Simulation summary

PBEsol+D3 run on SiC (space group Cmc21), carbon-site nitrogen (site 1 of 2), +2% biaxial strain in the (11-20) plane, 1/16 doping (remark: doubtful: it includes the strain energy of another functional's geometry) finished: ΔE_sub = -0.6 eV
RPBE run on HfTi2N3 (space group Immm), (001) surface, 13.9 Å film (remark: doubtful: it includes the strain energy of another functional's geometry) finished: surface energy σ = 2.5 J/m2
LAK run on SnGeSSe3, germanium-site aluminum in a sheet, 25% Al doping (remark: doubtful) finished: total spin moment m_s of the cell = 0.301 μB, maximum site-projected spin moment = 0.034 μB
HSE06@PBE run on (010)-oriented GeSi2N4 surface (space group P21/m), 4.4-Å-thick slab finished: IP = 6.8 eV
DFT (LDA) run on TaSnSe4 (space group P2/m), atomically thin sheet, 4-layer finished: N(E_F) = 0.479 states/eV per atom
DFT-r2SCAN run on FeTeO4F (space group C2/c) (remark: not the ground state) finished: cell volume per atom = 14 Å^3/atom
DFT (LDA) run on Co4GeSi3 (space group Amm2) finished: electronic density of states near the Fermi level (within about 0.4 eV) = 0.768 states/eV per atom, spin polarization P close to the Fermi level = -3.47 %, maximum site-projected spin moment = 0.294 μB
DFT-PBE run on Co2Ag2Al3 (space group Cm) finished: unit cell dimension a = 11.48 Å, cell length b = 2.851 Å, unit-cell edge length c = 6.815 Å, crystal density = 6.661 g/cm³, average nearest-neighbor distance = 2.490 Å, lattice angle β of the conventional cell = 112.1 °
vdW-DF-cx run on MoAlB (space group C2/c), aluminum-site lead, sublattice concentration 1/10 finished: electronic density of states near the Fermi level (within about 0.4 eV) = 0.259 states/eV per atom
MACE-MPA-0 (machine-learned potential) run on Cd4Zn4Se3Te5 (space group Pm) finished: bulk elastic modulus = 42 GPa
PBEsol+D3(BJ) run on GaAlO3 (space group R3c), (11-20) surface, 9.8 Å film finished: EA = 4.8 eV
DFT-PBEsol run on (110)-oriented zinc-blende SnGe surface, 10.8 Å slab, dangling bonds saturated with H finished: EA = 3.9 eV